{"compound": "hexagonal NbSi2", "space_group": "P6222", "system": "freestanding nanowire (growth direction [0001], diameter 1.01 nm), 36 atoms per repeat, as Nb12Si24", "method": "PBEsol + non-self-consistent spin-orbit coupling on rescaled r2SCAN geometries", "remark": "partly reconstructed from the ideal cut; functionals differ widely on its moments; its moments gain little, and may vanish with more k-points", "DOS at E_F [states/(eV atom)]": 0.673}
{"compound": "TiSi2", "space_group": "Fddd", "system": "randomly placed Sb atoms on Si sites, 2.9 per 100 lattice sites, or 4% of the Si sites", "method": "LDA on PBEsol geometries", "DOS at E_F [states/(eV atom)]": 0.36}
{"compound": "tetragonal Al2Cu", "space_group": "I4/mcm", "system": "randomly distributed F interstitials, 2.9 per 100 lattice sites", "method": "LDA on PBEsol geometries", "DOS at E_F [states/(eV atom)]": 0.33}